Simulation summary

formula	symmetry	case	method	remark	result	experimental value
intermetallic Ta₅Rh	Cmmm	+2% axial strain in the [100] direction	r2SCAN meta-GGA	-	mean atomic volume 17.3 A^3/atom	-
titanium platinum telluride TiPtTe₄	P2/m	at p = 1 GPa	r2SCAN+D3(BJ)	-	mean atomic volume 26.1 A^3/atom	-
intermetallic Ir₃Rh₅	P4/mmm	-	PBEsol+SOC	-	density of states within about 0.2 eV of the Fermi energy 1.146 states/eV per atom	-
cesium lanthanum cadmium chloride CsLaCdCl₆	P312	-	AM05	doubtful: it includes the strain energy of another functional's geometry	ΔEf -1.94 eV/atom	-
LiNaCs₄B₂P₄	Cm	-	v2-sregTM	-	calculated band gap 1.86 eV	-
zirconium niobium iodide ZrNbI₆	P3̄1m	-	PET-OMat-S (machine-learned potential)	doubtful: it includes the strain energy of another functional's geometry	ΔEf -0.85 eV/atom	-
intermetallic Mo₃Pt₃Co₂	Pmm2	[001], [100] shear strain component = +1.5%	MACE-MPA-0 (machine-learned potential)	-	energy relative to the unstrained structure 1.000 meV atom⁻¹; shear component of the stress tensor 1.479 GPa	-
Ag2Si3	P-3m1	-	DFT-LDA	-	density of states within about 0.2 eV of the Fermi energy 0.282 states/eV per atom	-
scandium titanium bismuth phosphide ScTi₃Bi₂P₂	P3̄m1	P3m1 configuration, 2% heteroatomic pairs	DFT (PBEsol)	doubtful: a label or description may not fit the structure that was computed	density of states within about 0.4 eV of the Fermi energy 0.591 states/eV per atom; E − E(P3m1 order, 24% unlike pairs) -7.828 meV atom⁻¹	-
VMo₂Se₄Te₂	P3m1	-	HSE06+D3(BJ)	-	maximum spin magnetic moment on a single atom 1.319 Bohr magnetons	-
C₆H₂F₄O₂	P2₁/c	at p = 0.5 GPa	r2SCANh	-	calculated smallest valence-to-conduction band gap at the same k-point 4.105 eV	-
LiI	P63/mmc	-	vdW-DF2	-	bulk modulus K 20 GPa	LiI (Fm-3m): bulk modulus 16.83 GPa (Murnaghan equation fit, piston displacement)
hafnium silver silicide HfAgSi₂	P4/nmm	-	LAK	doubtful: it includes the strain energy of another functional's geometry	ΔEf -0.10 eV/atom	-
titanium aluminum oxide TiAlO₃	Pnma	+3% strain along [010], no Poisson relaxation	DFT (PBEsol)	-	density of states within about 0.4 eV of the Fermi energy 0.428 states/eV per atom; electron spin polarization in an energy window around EF 97.77 %; maximum spin magnetic moment on a single atom 0.903 Bohr magnetons; energy relative to the unstrained structure 5.052 meV atom⁻¹; σ (uniaxial, tension positive) 6.246 GPa	-
Zr3GeO8	I-42m	-	HSE06+BSE	-	EB of the lowest-lying direct exciton 0.562 eV; lowest optically allowed excitonic transition energy 5.554 eV; refractive index at 589 nm including excitonic effects 2.232	-
aluminum indium selenide AlIn₂Se₃	P1	+2.4% axial strain in the [010] direction	GW (G₀W₀@r2SCAN)	-	calculated band gap 1.92 eV	-